HSE06 gives a neutral hydrogen interstitial defect in Hf5NbN6 (No. 187) (48-atom cell, μi = μi(pure element)) (remark: doubtful: it includes the strain energy of another functional's geometry) a defect formation energy of 0.26 eV. PBEsol gives a neutral Cd vacancy (site 6 of 6) in Cd6SSe2Te3 (Cm) (36-atom cell, from the pure elements) a defect formation energy of 2.65 eV. PBEsol predicts that a neutral tin-on-rhodium antisite defect (site 1 of 3) in Sr2Rh4AgSn3 (No. 115) (30-atom cell, μi = μi(pure element)) has a defect formation energy of 1.40 eV. HSE06 predicts that a neutral Cu-on-Al antisite (next to 6 Al and 4 Cu) in ZrCu5Al7 (C2) (26-atom cell, from the pure elements) (remark: doubtful: it includes the strain energy of another functional's geometry) has a defect formation energy of -0.49 eV. PBEsol gives a neutral Na-on-Ag antisite in NaAgIn2Te4 (I-4) (32-atom cell, from the pure elements) a defect formation energy of -1.16 eV. r2SCAN gives a neutral Ti vacancy in CaTiO3 (Imma) (40-atom cell, from the pure elements) a defect formation energy of 16.48 eV. HSE06 gives a neutral zinc-site vacancy in Mg3Y3Zn2Al (No. 157) (27-atom cell, μi = μi(pure element)) (remark: doubtful: it includes the strain energy of another functional's geometry) a defect formation energy of 1.72 eV. PBEsol predicts that a neutral selenium-site vacancy (next to 1 Cd and 3 Zn) in ordered Cd0.4Zn0.6S0.2Se0.8 (No. 5) (40-atom cell, μi = μi(pure element)) (remark: doubtful: this method may have relaxed the cell to another structure than the given one) has a defect formation energy of 3.14 eV.